PBEsol on rescaled r2SCAN geometries predicts that an excess carbon atom in a-WN (in one cell, at the highest saddle of the easiest endless path, with nearby atoms W 1.92, N 1.94, W 1.98, W 2.14 Å away, without zero-point energy) (remark: not checked against measurements; a cell of the glass isn't fully settled; the settled glass's own saddles weren't calculated, which makes the barrier unsure; for H in metallic glasses such barriers are mostly above the measured ones; a learned potential made the glass) has an activation energy of permeation (per atom, from diamond) of 3.05 eV.
DD-RSH-CAM gives chromium in an interstitial position in rhombohedral indium(II) selenide (remark: a lower state may be missing; this method missed its lab check on levels) a zero phonon line (electron capture at charge +2) of 0.74 eV, a relaxation energy (electron capture at charge +2) of 0.18 eV, a mean phonon energy (electron capture at charge +2) of 19 meV, a lower bound on the Huang Rhys factor (electron capture at charge +2) of 9.7, a classical barrier to nonradiative capture (electron capture at charge +2) of 0.41 eV and an emission peak if radiative (electron capture at charge +2) of 0.55 eV.
DFT (r2SCAN) gives an O atom (bonded to 1 In and 2 Ga; 2.35 Å from the defect) at interstitial H (charge -1; as H on metal; nearest metals Ga at 1.6 Å, Ga at 2.3 Å, Ga at 2.5 Å, Ga at 2.7 Å and Ga at 3.0 Å) in amorphous phase of In-Ga-Zn-O with 2:3:1 cation stoichiometry (remark: such values missed their lab check; a learned potential made the glass; usually not the lowest form at this charge) a quadrupole coupling C_Q of ¹⁷O of 6.33 MHz and a field-gradient asymmetry η of 0.21.
DFT (PBEsol) gives the band of the O-H stretch of weakly hydrogen-bonded OH bonded to Si (mixed with the O-H stretch of weakly hydrogen-bonded OH bonded to La and Si; one mode per cell) at the reacting site after the step La-O-H* + Hf(NMe2)4 → La-O-Hf(NMe2)3* + HNMe2 (earlier: LaCp3 binds at O-H and loses Cp as CpH, then H2O replaces the grafted group's Cp with OH, releasing CpH (twice)) on (101) surface of α-cristobalite SiO<sub>2</sub> with 4.9 Q³ silanols/nm² (1.6 nm² supercell) (remark: another conformer than in r2SCAN+rVV10; other bonds also changed, which the equation doesn't show; the product may have lower forms) a mean length of the stretching bonds of 0.985 Å.
RPBE//rev-vdW-DF2 predicts that the reaction tmm* → CH2C(CH)CH2* + H* on Al-terminated Ni2Al3(10-11) (tmm: trimethylenemethane) (remark: not checked against measurements) has a reaction energy (each species adsorbed separately) of 0.40 eV.
rev-vdW-DF2//r2SCAN+rVV10 gives N/Si(100), coverage 6.8 N nm⁻², adsorbed on the clean p(2×2) buckled-dimer reconstruction (surface unit cell of 1.18 nm²) (remark: a rebuilt layer, which a real surface needn't reach; r2SCAN+rVV10 missed its lab check on level shifts) a shift of the vacuum level from the unmodified surface (against the potential deep in the slab) of 0.19 eV.
harmonic transition-state theory on RPBE//rev-vdW-DF2 predicts that the reaction Pt(MeCp)(CH3)3* → Pt(cyclo[C(CH2)CHCHCHCH])(CH3)3* + H* on Pt(111) (remark: an adsorbate's ring lies on the surface, and has nearly left its metal) has a log10 of the backward rate constant in s⁻¹ (300 °C, per site at unit coverages) of 5.1.
HSE06 on r2SCAN geometries predicts that an O atom (bonded to 1 In, 1 Ga and 2 Zn; 3.29 Å from the defect) at an O vacancy with one H 4.0 Å away (charge -1; as H on metal; the missing O was bonded to 2 In and 2 Zn; the metals nearest to the vacant site are In at 1.3 Å, In at 1.7 Å, In at 2.8 Å, Zn at 3.8 Å and Ga at 3.8 Å) in amorphous phase of In-Ga-Zn-O with 3:1:2 cation stoichiometry (remark: such values missed their lab check; a learned potential made the glass; metals trap two of the electrons, and in HSE06 such forms are almost never as stable as charge +1) has a quadrupole coupling C_Q of ¹⁷O of 2.96 MHz.
rev-vdW-DF2//r2SCAN+rVV10 predicts that Cl-covered Ir(100) at a coverage of 3.4 Cl atoms/nm², starting from the clean surface (surface unit cell of 1.18 nm²) (remark: r2SCAN+rVV10 missed its lab check on level shifts) has a work function of 5.56 eV and a change in work function from the unmodified surface of -0.25 eV.
DFT (PBEsol) gives Sn solute at the (20-21)[1-210] STGB in hcp Ru (1.39 solutes per nm² of boundary) (remark: the same calculation in r2SCAN missed its lab check) a segregation energy from its most stable site in bulk Ru (negative if bound) (most stable site) of -1.03 eV.
DFT (r2SCAN) gives a Zn atom (bonded to 4 O; 2.51 Å from the defect) at interstitial H (charge -1; as a hydroxyl; nearest metals Zn at 2.4 Å, Zn at 2.5 Å, Zn at 2.5 Å, Zn at 2.8 Å and Zn at 3.1 Å) in amorphous Ga-Zn oxide (Ga:Zn = 1:5) (remark: not checked against measurements; a learned potential made the glass; it may ionize in a larger cell; metals trap two of the electrons, and in HSE06 such forms are almost never as stable as charge +1; without the cell's charged background, about 0.2 eV higher per unit of positive charge; with the core hole its sign may differ) an initial-state Zn 1s binding-energy shift (relative to its element's mean in the defect-free film) of 0.08 eV and an initial-state Zn 1s binding-energy shift (relative to the same atom without the defect) of -0.26 eV.
PBEsol + Landauer transport gives Co substituting for Al at the Σ3 (112)[1-10] symmetric tilt grain boundary in L12 Al3Sc (0.61 solute atoms per nm²) (remark: the same calculation in r2SCAN missed its lab check on pure metals' clean boundaries; what a magnetic solute adds depends strongly on the functional; the functionals differ on the solute's moment; may not be converged; its magnetic state is unsure) a specific resistance of one spin channel alone (spin up) of 3.88 fΩ m² and a specific resistance of one spin channel alone (spin down) of 3.88 fΩ m².
PBEsol ΔSCF on r2SCAN+rVV10 geometries predicts that a surface Hf atom (bonded to 6 O, and to O of the adsorbate; 1.1 Å below the adsorbate-free surface's top heavy atom; one of 2 alike) beside intact adsorbed CO2 on hydroxylated monoclinic HfO<sub>2</sub> (001) facet with 7.6 μ-OH groups per nm² (surface concentration Γ = 0.95 nm⁻²) (remark: its lab check passed, but had no case like this; its calibration, in a metal, may not carry over; a bond of the surface opens; less sure for a transition metal in a compound) has a core-level Hf 4f7/2 binding energy (from the vacuum level of the adsorbate-free surface, calibrated to one measured line) of 21.20 eV.
r2SCAN+rVV10 gives a surface In atom (bonded to 5 O; 1.5 Å below the adsorbate-free surface's top heavy atom) beside the adsorbed product of the step O-GaEt2* + H2O → O-GaEt(OH)* + C2H6 (earlier: GaEt3 binds at O-H and loses Et as C2H6) on hydroxylated bixbyite In2O3(111), with 3.4 bridging OH per nm² (coverage 0.56 per nm²) (remark: the product may have lower forms) a shortest bond length In-O of 2.09 Å and a longest bond length In-O of 2.28 Å.
DFT (r2SCAN) gives an O atom (bonded to 3 In and 1 Zn at 2.04 to 2.38 Å) in amorphous phase of In-Ga-Zn-O with 4:1:1 cation stoichiometry (undefected host, quenched structure no. 6) (remark: such values missed their lab check; a learned potential made the glass) a quadrupole coupling C_Q of ¹⁷O of -1.54 MHz and a field-gradient asymmetry η of 0.57.
rev-vdW-DF2 on r2SCAN+rVV10 geometries predicts that one Kr atom in SnO<sub>2</sub> (amorphous) (at one cell's bottleneck, in a ring of 6 Sn and 6 O atoms, centred 1.59 Å from the nearest atom of the undisturbed glass, closest contact Kr to O 2.48 Å) (remark: not checked against measurements; a learned potential made the glass; bonds of the glass change; a lower path may be missing) has a barrier to permeation (highest point of the easiest path through the glass, relative to the free gas) of 6.03 eV and a barrier to diffusion (highest point of the easiest path through the glass, relative to the lowest site) of 3.43 eV.
RPBE ΔSCF on r2SCAN+rVV10 geometries predicts that an O atom (bonded to C and Si; one of 2 alike) of intact adsorbed Si(OEt)4 on Mo(110)-(2×1) with 0.5 ML of O in threefold hollow sites (surface concentration Γ = 0.89 nm⁻²) (remark: its lab check passed, but had no case like this; at best metastable, as a reacted form is lower; the hole is probably overscreened in this small cell) has a core-level O 1s binding energy (from the Fermi level, calibrated to one measured line) of 532.69 eV.
PBEsol on r2SCAN+rVV10 geometries gives a short-circuited metal-ferroelectric-metal capacitor with (001)-oriented Pca21 Hf<sub>0.5</sub>Zr<sub>0.5</sub>O<sub>2</sub> and ZrN(110) electrodes (cation-ordered monodomain film of 8 cation layers, rocksalt ZrN electrodes strained to the film lattice, sharp interfaces, P relative to cubic fluorite) (remark: not checked against measurements; the electrode is strained by up to 6.4%; an electrode reconstructed) an out-of-plane electric field in the film (negative if it opposes the polarization) of -1.3 MV/cm.
hybrid DFT (HSE06) gives Zn on Ga's site next to Zn on Ga's site in wurtzite GaN (P63mc) (charge 0, spin 1, about Cs symmetry, nucleus: Ga with 4 N at 1.92 to 1.97 Å, 3.3 Å from the atom with the most spin) (remark: probably depends on the cell's size; the isotropic part lacks core polarization) a principal ⁶⁹Ga hyperfine value (smallest in size) of -18.1 MHz, a principal ⁶⁹Ga hyperfine value (middle in size) of -19.5 MHz and a principal ⁶⁹Ga hyperfine value (largest in size) of -20.4 MHz.
r2SCAN on r2SCAN+rVV10 geometries gives a surface N atom (bonded to 2 H and Si, and to Hf of the adsorbate; level with the adsorbate-free surface's top heavy atom; one of 2 alike) beside intact adsorbed HfBr4 on amorphous Si2N2O with 1.7 NH2, 3.4 OH and 3.4 NH per nm² (coverage 0.85 per nm²) (remark: one small patch, and a learned potential made the glass; the surface is metastable, as it has a lower form) a Bader charge of N (ground state) of -1.66 e and a Bader charge of N (with the core hole, counting its charge) of -1.47 e.
DFT (r2SCAN) gives an O atom (bonded to 1 In and 3 Ga; to 1 In and 2 Ga without the defect; 3.99 Å from the defect) at an O vacancy (charge +2; the missing O was bonded to 1 In and 2 Ga; nearest metals Ga at 2.1 Å, Ga at 2.2 Å, In at 2.9 Å, In at 3.3 Å and Ga at 3.4 Å) in amorphous In-Ga oxide (In:Ga = 1:2) (remark: such values missed their lab check; a learned potential made the glass; the sign means little, as η is near 1) a quadrupole coupling C_Q of ¹⁷O of -3.97 MHz and a field-gradient asymmetry η of 0.94.
r2SCAN+rVV10 predicts that m-phase Hf<sub>0.75</sub>Zr<sub>0.25</sub>O<sub>2</sub> (P21/c) with a titanium content of 6.25% of all cations (cell and ions relaxed to zero stress, single Hf<sub>23</sub>Zr<sub>7</sub>Ti<sub>2</sub>O<sub>64</sub> SQS cell) (remark: not checked against measurements) has a shortest edge of the pseudocubic cell of 5.082 Å, a middle edge of the pseudocubic cell of 5.176 Å and a longest edge of the pseudocubic cell of 5.258 Å.
hybrid DFT (HSE06) predicts that a zinc-on-aluminum substitution neighboring a chlorine-on-oxygen substitution in sapphire (aluminum(III) oxide) (charge +1, spin 1/2, about C1 symmetry, nucleus: Al with 6 O at 1.82 to 2.01 Å, 1.87 Å from the atom with the most spin) (remark: the isotropic part lacks core polarization) has a principal ²⁷Al hyperfine value (smallest in size) of -24.5 MHz, a principal ²⁷Al hyperfine value (middle in size) of -27.4 MHz and a principal ²⁷Al hyperfine value (largest in size) of -28.1 MHz.
DFT (PBEsol) gives NaCl (Fm-3m) (in shear on (110) along [1-10], other stresses relaxed) (remark: not checked against measurements; in r2SCAN an instability sets in before the peak) an engineering shear strain at the peak stress of 21 %.
HSE06 (partly with r2SCAN force constants) + T-matrix and Boltzmann transport gives a hydrogen-on-nitrogen substitution in β-trisilicon tetranitride (H_N on the 2c site (3-fold axis), q = -2, relaxed to H_i beside V_N, phonon–carrier scattering neglected, 1e20 cm^-3, directional average) (remark: the same calculation in r2SCAN missed its lab check on dopants that give free carriers; the defect's scattering is probably a little low; this method makes the pure crystal's conductivity far too high; rough, as an atom is too loosely held to be harmonic) a lattice thermal conductivity at 300 K (free paths limited by boundaries to 20 nm) of 17.3 W/(m K), a lattice thermal conductivity at 300 K (free paths limited by boundaries to 100 nm) of 33.7 W/(m K) and a lattice thermal conductivity at 300 K (free paths limited by boundaries to 1000 nm) of 60.7 W/(m K).
rev-vdW-DF2 gives MoOCl<sub>4</sub>/CH<sub>3</sub>-covered tetragonal MoSi<sub>2</sub>(112) (Si-terminated, 6.5 CH<sub>3</sub>/nm²) (1.24 nm² surface supercell) (remark: this method missed its lab check on clean surfaces; the surface itself rearranges; the layer rearranges into a higher form than its reference, and a lower one may exist; an adsorbed state may be short-lived; it may split as it lands; the layer has a lower arrangement that the search missed; may include a further rebuilding of the surface) a change in adsorption energy from the clean surface (positive if weaker) of 1.40 eV.
DFT (r2SCAN) predicts that C on O's site near the interface of amorphous SiO2 on amorphous InGaZnO4 (4.0 Å into the amorphous InGaZnO4 from interface 1) (remark: one site in one model; the glass itself may hold the carrier; includes a wider rearrangement of the stack; an unsure charge correction; the same calculation in HSE06 missed its lab check) has a transition level above valence band of amorphous InGaZnO4 (+6/+4) of 1.41 eV.
PBEsol on r2SCAN geometries predicts that Y impurity in tantalum disilicide (TaSi<sub>2</sub>) (P6<sub>2</sub>22) (element-rich limits at μ<sub>i</sub> = μ<sub>i</sub>(pure element) or where a vacancy formation energy reaches zero, other compounds neglected) (remark: the same calculation in r2SCAN missed its lab check; this route is in doubt) has an equilibrium activation energy of diffusion by Ta vacancies, from its most stable site (Ta-rich) of 8.84 eV and an equilibrium activation energy of diffusion by Ta vacancies, from its most stable site (Si-rich) of 7.10 eV.
HSE06 on r2SCAN geometries predicts that an O atom (bonded to 3 Ga; 2.97 Å from the defect) at an O vacancy (charge +2; the missing O was bonded to 3 Ga; nearest metals Ga at 2.3 Å, Ga at 2.3 Å, Ga at 2.9 Å, Ga at 3.0 Å and Zn at 3.3 Å) in amorphous gallium zinc oxide with an atomic Ga:Zn ratio of 5:1 (remark: such values missed their lab check; a learned potential made the glass; includes a lasting rearrangement of the glass; the sign means little, as η is near 1) has a quadrupole coupling C_Q of ¹⁷O of -4.57 MHz.
HSE06 ΔSCF on r2SCAN+rVV10 geometries gives an F atom (bonded to Al of the surface) of reacted CF2 (split into C (on Al and N) and 2 × F (on Al)) on F/AlN(0001) at θ = 0.75 F per surface Al (surface concentration Γ = 1.00 nm⁻²) (remark: not checked against measurements; the slab has an unscreened polarization field; other products may be lower) a core-level F 1s binding-energy shift (relative to F bonded to C in gaseous CF2) of -4.91 eV.
DFT (r2SCAN) gives a magnesium-on-zinc substitution neighboring an aluminum-on-zinc substitution in zincite (zinc monoxide) (charge +1, Cs symmetry, local vibrational mode: the 3rd highest of 9) (remark: its lab check passed, but had no case like this) an isotope shift of the harmonic wavenumber (¹⁸O in place of ¹⁶O at an O 1.79 Å from the defect's Al) of -9.6 cm-1.
hybrid DFT (HSE06) predicts that hydrogen in an interstitial position neighboring a fluorine-on-oxygen substitution in α-quartz germanium(IV) oxide (P3<sub>1</sub>21) (charge +1, spin 1/2, about C1 symmetry, nucleus: O with 2 Ge at 1.75 to 1.76 Å, 1.76 Å from the atom with the most spin) (remark: this charge is never the stable one) has a net p spin on the atom (in its PAW sphere) of 0.093 electrons.